First-principles data

With r2SCAN meta-GGA, we obtain for F1 Sc1 Se1 (#12) (lattice fixed to that of InSeF) a calculated energy band gap of 2.28 eV.

With HSE06+D3, we obtain for C$_8$H$_4$N$_2$ (#14) (at p = 1.5 GPa) a calculated direct gap E$_g$,dir of 4.065 eV.

Calculations on Ag1 F6 Sb1 (#225) with SCAN+rVV10 yield a calculated energy band gap of 1.73 eV.

With MACE-MPA-0 (machine-learned potential), we obtain for Al2 Ga1 Mn1 (#139) a formation energy from the elements of -0.17 eV atom⁻¹.

Calculations on Au5 Mo1 (#10) (ε$_{biax}$ = +1.6% in the (001) plane) with HISS yield an average DOS within approximately ±0.4 eV of the Fermi level of 0.279 states/eV per atom and a max. atomic spin moment m$_s$ of 2.991 μB.

With TASK, we obtain for Au3 P1 S1 Se3 (#8) a m$_h$* (harmonic average over directions) of 0.436 m_0.

With r²SCAN+D3(BJ), we obtain for C$_{18}$H$_{10}$Cl$_2$ (#2) (remark: doubtful: the cell isn't fully relaxed) a m$_h$* (harmonic average over directions) of 3.498 m_0.

Calculations on C$_8$H$_6$F$_3$NO (#2) (at p = 1.5 GPa) with HSE06+D3(BJ) yield a calculated direct gap E$_g$,dir of 4.447 eV.

With HSE06+D3(BJ), we obtain for C2 I4 O2 Pt2 (#15) (ε$_{biax}$ = -1.6% in the (010) plane) a calculated direct gap E$_g$,dir of 2.644 eV and a m$_h$* (harmonic average over directions) of 1.768 m_0.

With r2SCAN meta-GGA, we obtain for Cs1 H5 Tl4 (#166) an average DOS within approximately ±0.2 eV of the Fermi level of 0.158 states/eV per atom.

With HSE06 hybrid DFT, we obtain for Ni1 O3 Zr1 (#148) a max. atomic spin moment m$_s$ of 1.738 μB.

Calculations on Ba2 Hf1 S4 (#55) with DD-RSH-CAM yield a calculated direct gap E$_g$,dir of 2.745 eV.

Calculations on LiCa2AgCl6 (R3) (at 2 GPa) with r2SCAN meta-GGA (remark: doubtful) yield a m$_h$* (harmonic average over directions) of 3.963 m_0.

With r2SCAN meta-GGA, we obtain for Lu1 O3 Y1 (#62) (ε$_{biax}$ = +1.5% in the (100) plane) a distance from lutetium to the furthest atom in its first coordination sphere of 2.301 Å and an ε$_{zz}$ (z normal to the (100) plane) of -0.965 %.

With r²SCAN0, we obtain for gamma-Si3N4 (Fd-3m) (+1.6% uniaxial strain along [110], other dimensions held) a calculated direct gap E$_g$,dir of 5.671 eV. As measured, unstrained Si3N4 (c (cubic), Fd-3m) has a band gap of 4.8 eV.

With PBEsol+DMFT, we obtain for Co3 Si1 (#194) (+3% uniaxial deformation along [0001]) a largest local d moment surviving at long times in the paramagnet of 0.302 μB, a largest instantaneous d-shell moment m$_{inst}$ of 1.444 μB and a quasiparticle mass renormalisation of 1.582.

With r²SCAN+D3(BJ)+SOC, we obtain for Br1 C3 F3 N2 S3 (#11) a V/N of 18.3 A^3/atom.

Calculations on Fe4Co3Mn (I4/mmm) with MACE-MPA-0 (machine-learned potential) yield a minimum optical phonon frequency ω$_{min}$ at the Γ point (imaginary modes negative) of 163.3 cm^-1.

With r2SCAN meta-GGA, we obtain for Ba4 O9 Ta2 (#176) (uniaxial ε_[1$\bar{1}$00] = +2.4%, ε$_⊥$ = 0) an E(ε) − E(0) of 4.496 meV atom⁻¹ and a uniaxial stress (+ tensile, − compressive) of 3.278 GPa.

Calculations on LuAg2 (P6/mmm) with HSE06 hybrid DFT yield an elastic modulus C$_{13}$ of 35.83 GPa, an elastic modulus C$_{33}$ of 89.04 GPa, an elastic modulus C$_{44}$ of 18.21 GPa, a polycrystalline Poisson's ratio ν (Hill average) of 0.366, a polycrystalline P-wave velocity of 3.123 km/s and a v$_t$ (polycrystal) of 1.436 km/s.

With PET-OMat-S+D3(BJ) (machine-learned potential), we obtain for Al1 Bi1 O3 (#12) (ε$_{biax}$ = -1% in the (001) plane) an E(ε) − E(0) of 1.072 meV atom⁻¹ and a mean in-plane stress σ$_∥$ (positive = tensile) of -1.417 GPa.

With HSE06 hybrid DFT, we obtain for Au1 Ca2 Co3 (#166) a net magnetization of 0.74 μB/atom.

Calculations on Ag1 Cl3 Na2 (#164) (lattice fixed to that of KNa$_2$Cl$_3$) with HSE06 hybrid DFT yield a calculated energy band gap of 4.17 eV.

With SG4, we obtain for Cu1 Mo1 Ti6 (#139) a calculated energy band gap of 0.00 eV.